1. novgorodovaite (CaCH₂O₃Cl), neutral C self-interstitial, 32-atom cell, from the pure elements: r²SCAN E_f 4.26 eV
2. Re₂Hf (No. 194), neutral Re-on-Hf antisite defect, 36-atom cell, Re-rich: r²SCAN E_f 1.28 eV
3. PdFe (No. 166), neutral Fe-on-Pd antisite defect, 32-atom cell, Fe-rich: SevenNet-l3i5 (machine-learned potential) E_f 0.14 eV
4. Si2CO6 (C2), neutral H interstitial, 36-atom cell, from the pure elements: PBE+D4 (remark: doubtful: it includes the strain energy of another functional's geometry) E_f 1.95 eV
5. GaAlP2 (R3m), neutral P vacancy (next to 3 Al and 1 Ga), 28-atom cell, from the pure elements: SevenNet-l3i5 (machine-learned potential) E_f 3.72 eV
6. Li2CdSnGe2 (R3m), neutral Ge-on-Sn antisite, 24-atom cell, from the pure elements: GGA-PBEsol E_f 0.34 eV
7. rock-salt HfN, neutral N self-interstitial, 32-atom cell, Hf-rich: DFT-LDA E_f 7.26 eV
8. InAg₃ (No. 164), neutral Ag vacancy (next to 12 Ag), 36-atom cell, Ag-rich: GGA-PBEsol E_f 1.11 eV